Calculated properties

[DFT-r2SCAN] HfZrO4 (Pc), C on O's site next to La on Hf's site, polar orthorhombic phase, Hf and Zr in alternate (001) planes, charge +1, on the O site with 2 Hf at 2.12 to 2.24 Å and 2 Zr at 2.15 to 2.26 Å, atom: O with 1 C at 1.50 Å, 2 Zr at 2.18 to 2.32 Å and 2 Hf at 2.30 to 2.76 Å, 1.5 Å from the defect: ground-state q_Bader(O) = -1.21 e, Bader charge difference Δq of O (defective minus pristine crystal) = 0.13 e